- wurtzite ZnO(10$\bar{1}$0) fluorinated to 11.9 F/nm², surface Zn atom (bonded to 2 F and O, and to Cl of the adsorbate; 1.3 Å below the adsorbate-free surface's top heavy atom) beside reacted HCl (split into Cl (on Zn) and H (on O)), coverage 0.75 per nm²: r²SCAN+rVV10 (remark: the surface is metastable, as it has a lower form; other products may be lower) Zn-F bond length (min) 1.89 Å, max. Zn-F bond distance 1.96 Å, d_Zn-O 2.00 Å, d(Zn–Cl_ads) 2.28 Å